{"formula": "Sc5SnTe5", "sg": "#12", "xc": "vdW-DF-C09", "remark": "doubtful: it includes the strain energy of another functional's geometry", "energy of formation [eV per atom]": -1.16}
{"formula": "La2FeGe4", "sg": "#38", "xc": "DFT-HSE06", "remark": "doubtful: it includes the strain energy of another functional's geometry", "energy of formation [eV per atom]": -0.60}